Simulation summary

trigonal CaO6SnTe in P312, trigonal by r2SCAN+U, scaled to measurement → E_em(Mn²⁺) from r²SCAN+U 2.49 eV
monoclinic Al18Mn8Ni9Sb in C2/m, monoclinic by r2SCAN meta-GGA → shear elastic modulus 67 GPa, modulus of elasticity in tension 169 GPa
NiAs-type vanadium phosphide, (20-21) face by r2SCAN+rVV10 → specific surface energy 2.0 J m⁻²
beta-gallia in C2/m, monoclinic, element: O, hole: whole by r2SCAN, with a whole hole → O K-edge energy at the first inflection point (full core hole) 533.5 eV, position of the lowest-energy peak in the oxygen K-edge X-ray absorption spectrum calculated with a full 1s core hole 534.7 eV, σ_abs at the first O K-edge XAS peak (FCH) 1.221 Mb, O K-edge XANES main peak position with a full core hole 534.7 eV
MgNi5As2 in Immm by r2SCAN meta-GGA → computed band gap E_g 0.0 eV
monoclinic Cd8Mg8OSe12Te3 in C2, monoclinic, (011) face by r2SCAN meta-GGA → specific surface energy 0.4 J m⁻²
Ba16Zr3Ti12RuO48 in P1 by r2SCAN meta-GGA (remark: the magnetic order is undecided) → maximum local moment m_max 1.06 μ_B, μ_0M_s 0.02 T, lowest energy among non-FM spin configurations, referenced to FM -1 meV per magnetic atom
cubic F24In7MgSi4 in P-43m, cubic by PBE0 → computed band gap E_g 2.6 eV
monoclinic Ca2O6TaV in P2_1/m, monoclinic by PET-OMat corrected by r2SCAN+U, by classical dynamics (remark: an upper limit) → log₁₀ D_tr of O (or upper bound) at 1200 K for a vacancy fraction of 2% on its sublattice (classical MD, DFT-corrected potential) -7.27 cm²/s, base-10 logarithm of the partial ionic conductivity of oxygen at 1200 K with 2% of O sites unoccupied (value or upper bound) -1.61 log₁₀ of S/cm
Rb4LuBi(IO3)10 in C2 by r2SCANh → computed min. direct gap 4.38 eV, computed fundamental gap including spin–orbit effects 4.05 eV, mass density 5.24 g/cm3, energy relative to competing phases 6 meV/atom
orthorhombic O3Sn2Sr in Pcca, orthorhombic by DD-RSH-CAM with spin-orbit coupling → computed DD-RSH-CAM direct–fundamental gap difference E_g,dir − E_g 0.34 eV
Ba3Cr2S6 in R-3c by r2SCAN meta-GGA → maximum local moment m_max 2.78 μ_B, μ_0M_s 0.00 T, lowest energy among non-FM spin configurations, referenced to FM -23 meV per magnetic atom
rhombohedral GaNdTe2 in R-3m, rhombohedral by r2SCAN meta-GGA (remark: 4f moments left out) → total magnetic moment per atom 0.0 μB per atom
monoclinic MgNiO6Si2 in C2/c, monoclinic by r2SCAN+U → bulk modulus 130 GPa
Fe6Co in R-3m, (11-20) surface by r2SCAN meta-GGA → specific surface energy 2.6 J m⁻²
orthorhombic CdCu2GeSe2Te2 in Fmm2, orthorhombic by r2SCAN+rVV10 → volume 25 Å3/atom